Calculations on Sn$_3$PtS$_8$ (tin platinum sulfide) (P$\bar{3}$m1, trigonal) with rVV10 yield an elastic constant C$_{13}$ of 19.90 GPa, an elastic constant C$_{33}$ of 32.78 GPa, an elastic constant C$_{44}$ of 11.52 GPa and a Poisson's ratio (Hill) of 0.259.